Calculated properties

When Pt3Li2 (P-3m1) is calculated with HSE06, the E_f is -0.6 eV per atom. We ran PBEsol on ScGaMgSe₂Te₂ (C2) and found that its frequency of the lowest Γ-point optical mode (negative values denote imaginary frequencies) is 45.30 cm⁻¹. When Ge₃Ga₃Sb₃SeS₂ (P31m) is calculated with HSE06+D3(BJ), the E_f is -0.3 eV per atom. We ran optB88-vdW on CuWTi (I4mm) (fixed TiWAl cell) and found that its DOS within ~0.2 eV of E_F is 1.182 states/eV per atom and its mean carrier speed at the Fermi energy is 2.437 10⁵ m/s. When VTl₃SeS₃ (R3m) is calculated with r2SCAN+SOC, the calculated bandgap energy is 1.8 eV. When Ni₂PtIrSi₂ (P4mm) is calculated with LDA, the DOS within ~0.2 eV of E_F is 0.396 states/eV per atom. We ran TASK on ordered CdSnAsP₀.₅Sb₀.₅ (C2) and found that its electron effective mass is 0.04 m_e. When CdNa₂GeSe₄ (I4̄) is calculated with vdW-DF3-opt1, the E_f is -0.7 eV per atom. We ran BEEF-vdW on CsAgTe (P4/nmm) (remark: doubtful) and found that its harmonic average of the effective mass of holes over crystal directions is 0.613 m_e. When VW₂NbC₄ (Cmm2) is calculated with HSE06, the DOS within ~0.2 eV of E_F is 0.479 states/eV per atom. When MgCd2Zn3S6 (Cm) is calculated with MACE-MPA-0+D3(BJ) (machine-learned potential), the bulk modulus B is 67 GPa. We ran PBEsol on Au₂ScYGe₂ (P3m1) (-0.8% biaxial strain parallel to (0001)) (remark: doubtful: the average over energy may be far from the value at the Fermi level itself, and can even change the other way) and found that its DOS within ~0.2 eV of E_F is 0.323 states/eV per atom. When Pb₂CdS₃ (Immm) (-1.6% biaxial strain parallel to (001)) is calculated with PBEsol (remark: without LO-TO splitting), the ω_max(Γ) is 236 cm⁻¹. When GaNi₉Ge₂ (P3̄m1) is calculated with HISS, the calculated bandgap energy is 0.0 eV. When ZnPtNiLa₂ (Cm) is calculated with PBEsol, the mass per unit volume is 9.489 g/cc, the average nearest-neighbor distance ⟨d_NN⟩ is 2.724 Å, the average distance between Ni and its 10 nearest neighbours is 2.896 Å and the average distance between Pt and its 10 nearest neighbours is 2.913 Å. We ran PET-OMat-S (machine-learned potential) on PtCo₃Mg₄Sb₄ (P4̄3m) and found that its E_f is -0.3 eV per atom. We ran PBEsol on NaKCsH₂F (I4mm) and found that its frequency of the highest optical mode at Γ in the computed cell is 939.5 cm⁻¹. When ordered PdNiGe₀.₅Si₀.₅ (P4mm) is calculated with PBEsol, the frequency of the lowest Γ-point optical mode (negative values denote imaginary frequencies) is 115.6 cm⁻¹, the ab-plane electron-phonon resistivity at 300 K is 10.81 μΩ-cm, the c-axis ρ_e-ph at 300 K is 11.29 μΩ-cm, the electron-phonon mass enhancement parameter λ is 0.119 and the mean free path of electrons at 300 K is 26.60 nm. When RbLiSnCl6 (P312) (-0.8% biaxial strain in the (0001) plane) is calculated with HSE06, the calculated E_g (direct) is 4.522 eV, the energy relative to the unstrained structure is 0.354 meV/atom and the mean in-plane stress σ_∥ (positive = tensile) is -0.231 GPa. We ran PBEsol on MoVNb₂C₄ (R3m) and found that its volume is 10 Å³/atom. When InYAgNaI₆ (R3) (-2% biaxial strain parallel to (0001)) is calculated with PET-MAD-S 1.6 (machine-learned potential) (remark: without LO-TO splitting), the ω_max(Γ) is 166 cm⁻¹. When YMg₂ (P6/mmm) is calculated with HISS, the calculated bandgap energy is 0.0 eV. When Pt₆MoTa (P6̄m2) is calculated with PBEsol+SOC, the DOS within ~0.2 eV of E_F is 0.555 states/eV per atom. When Cd₄SO₃ (P6₃mc) is calculated with PBEsol, the single-crystal elastic constant C13 is 79.33 GPa, the single-crystal elastic constant C33 is 115.9 GPa, the single-crystal elastic constant C44 is 15.03 GPa, the Poisson's ratio (Voigt–Reuss–Hill average) is 0.420, the polycrystalline longitudinal elastic wave velocity v_l is 4.250 km/s and the polycrystalline transverse sound velocity is 1.574 km/s. When CuZn₂ (P4/nmm) ((001) biaxial strain, ε_∥ = -3.6%, ε_⊥ = 0) is calculated with HISS (remark: without LO-TO splitting), the ω_max(Γ) is 239 cm⁻¹. We ran B1WC on NaRbSe (P4/nmm) and found that its calculated bandgap energy is 2.9 eV. We ran PET-OMat-S (machine-learned potential) on ordered NaMgSb₀.₅As₀.₅ (P4/nmm) ((2,2) superlattice) and found that its bulk modulus B is 29 GPa. When LaAg2Ga2 (I4/mmm) is calculated with SOGGA11, the E_f is -0.4 eV per atom. When eta-Sn₄Au (Ccce) (ε_[100] = -1.5%, uniaxial) is calculated with MACE-MPA-0 (machine-learned potential), the frequency of the lowest Γ-point optical mode (negative values denote imaginary frequencies) is 17.67 cm⁻¹. We ran PBEsol on K2NiF4-type barium orthostannate (+1.6% biaxial strain parallel to (001)) (remark: without LO-TO splitting) and found that its ω_max(Γ) is 544 cm⁻¹. We ran vdW-DF-C09 on half-Heusler IrTiAs (F4̄3m) and found that its harmonic average of the effective mass of holes over crystal directions is 0.426 m_e. When TeOBr₂I₂ (C2/m) (fixed WOBr₂I₂ cell) is calculated with HSE06, the DOS within ~0.2 eV of E_F is 0.474 states/eV per atom.